Computed values

According to HSEsol, wurtz-stannite Ag$_2$CdGeS$_4$ has an energy of formation of -0.45 eV per atom.
According to r2SCAN, triclinic Ba$_4$LuYGa$_2$O$_{10}$ (P$\bar{1}$) has an energy of formation of -3.03 eV per atom.
According to r2SCAN, trigonal HfTaC (P3m1) has an energy of formation of -0.68 eV per atom.
According to r2SCAN, rhombohedral CoCuSi$_4$ (R$\bar{3}$m) has an energy of formation of -0.10 eV per atom.
At the r²SCAN+rVV10 level, monoclinic RbNaAl$_2$Te$_4$ (C2/c) shows an energy of formation of -0.86 eV per atom.
According to r2SCAN, rhombohedral Zn$_8$Al$_{16}$O$_{31}$ (R3m) has an energy of formation of -2.84 eV per atom.
According to r2SCAN, trigonal Mg$_9$GaO$_8$ (P$\bar{3}$m1) has an energy of formation of -2.62 eV per atom.
According to r²SCAN+rVV10, cubic NiHg$_4$As$_4$P$_6$ (F$\bar{4}$3m) has an energy of formation of 0.03 eV per atom.